Simulation summary

MS2 gives AlGa3P2Sb2 (space group C2) (remark: doubtful: it includes the strain energy of another functional's geometry) a ΔE_mix vs. I4̄2d Al₂PSb and I4̄2d Ga₂PSb of 1.833 meV atom⁻¹.